DFT results

BEEF-vdW predicts that La$_{3}$PuBr$_{12}$ [P$\bar{6}$] (remark: doubtful: it includes the strain energy of another functional's geometry) has a formation energy of -2.10 eV/atom. MS-B86bl gives BaIn$_{2}$Ga$_{2}$ [I4/mmm] (remark: doubtful: it includes the strain energy of another functional's geometry) a formation energy of -0.45 eV/atom. GGA-PBEsol gives Cs$_{4}$Mg$_{2}$Pb$_{2}$AsP$_{3}$ [Fmm2] a formation energy of -0.36 eV/atom. r2SCAN meta-GGA predicts that zinc metavanadate (ZnV$_{2}$O$_{6}$) [Amm2] has a formation energy of -2.25 eV/atom. vdW-DF-cx gives Zn$_{6}$S$_{2}$Te$_{3}$Se [P1] (remark: doubtful: it includes the strain energy of another functional's geometry) a formation energy of -0.53 eV/atom. r2SCAN meta-GGA predicts that IrZnIn2 [P63/mmc] has a formation energy of -0.23 eV/atom. r2SCAN meta-GGA gives Ga$_{5}$AlPNAs$_{4}$ [Cm] a formation energy of -0.40 eV/atom. AM05 predicts that Zr2TaSi2 [P4/mbm] has a formation energy of -0.93 eV/atom. DFT-LDA predicts that Ca$_{2}$ZnO$_{3}$ [Cmc2$_{1}$] (remark: doubtful: it includes the strain energy of another functional's geometry) has a formation energy of -2.66 eV/atom. GGA-PBEsol predicts that PtPdSi$_{4}$ [R$\bar{3}$m] has a formation energy of -0.39 eV/atom. GGA-PBEsol predicts that Ti3C [Immm] has a formation energy of -0.47 eV/atom. PET-OMat-S (machine-learned potential) predicts that L12 Ni$_{3}$Ge [Pm$\bar{3}$m] has a formation energy of -0.28 eV/atom. When it is measured, the formation enthalpy is -117 kJ/mol. GGA-PBEsol predicts that Fe$_{2}$ZnAl [I$\bar{4}$m2] has a formation energy of -0.10 eV/atom. r2SCAN+rVV10 gives CaZnS$_{2}$ [Pmmn] (remark: doubtful: it includes the strain energy of another functional's geometry) a formation energy of -1.56 eV/atom. DFT-LDA gives Zr4Sn [Imma] (remark: doubtful: it includes the strain energy of another functional's geometry) a formation energy of -0.25 eV/atom. r2SCAN+rVV10 predicts that an ultrathin sheet of In$_{2}$SiS$_{2}$Se [P$\bar{1}$] (1L nanosheet) has a formation energy of -0.47 eV/atom. r2SCAN meta-GGA predicts that K2Hf2Br5Cl [Amm2] has a formation energy of -1.54 eV/atom. GGA-PBEsol predicts that SrBiCuS$_{2}$Te [Cmcm] has a formation energy of -0.80 eV/atom. r2SCAN meta-GGA gives Sr$_{3}$PSb [Pmmn] a formation energy of -1.26 eV/atom. SevenNet-0+D3(BJ) (machine-learned potential) predicts that yttrium pyrogermanate (Y$_{2}$Ge$_{2}$O$_{7}$) [P4$_{3}$2$_{1}$2] has a formation energy of -2.72 eV/atom. r2SCAN+rVV10 predicts that Zr$_{3}$PtNi$_{2}$Zn$_{3}$ [P$\bar{6}$2m] has a formation energy of -0.58 eV/atom. rev-vdW-DF2 gives Nb$_{3}$Al$_{2}$C [P4$_{1}$32] a formation energy of -0.49 eV/atom. WC gives Sn$_{4}$P$_{7}$N [R3] (remark: doubtful: it includes the strain energy of another functional's geometry) a formation energy of 0.03 eV/atom. GGA-PBEsol predicts that Zn$_{8}$Se$_{4}$TeS$_{3}$ [R3m] has a formation energy of -0.66 eV/atom. HSE06+D3(BJ) gives Zr$_{3}$TiTe$_{12}$ [Cm] (remark: doubtful: it includes the strain energy of another functional's geometry) a formation energy of -0.78 eV/atom. HSE06 hybrid DFT gives IrRhCo$_{2}$ [I$\bar{4}$m2] (remark: doubtful: it includes the strain energy of another functional's geometry) a formation energy of -0.06 eV/atom. DFT-LDA predicts that HgGeSe [P2$_{1}$/m] (remark: doubtful: it includes the strain energy of another functional's geometry) has a formation energy of -0.12 eV/atom. r2SCAN meta-GGA predicts that Ta$_{3}$NbS$_{10}$ [P1] has a formation energy of -0.91 eV/atom. GGA-PBEsol gives W$_{2}$Co$_{3}$Cu$_{3}$ [R32] a formation energy of 0.15 eV/atom. DFT-LDA gives Ba$_{3}$Au$_{3}$Ag$_{2}$ [Cmcm] (remark: doubtful: it includes the strain energy of another functional's geometry) a formation energy of -0.48 eV/atom. r2SCAN meta-GGA predicts that Pd2CoNi3Sn8 [P1] has a formation energy of -0.22 eV/atom. HSE06 hybrid DFT predicts that an ultrathin sheet of Bi$_{2}$SbGaTe$_{6}$ [Pm] (1L nanosheet) (remark: doubtful: it includes the strain energy of another functional's geometry) has a formation energy of -0.19 eV/atom.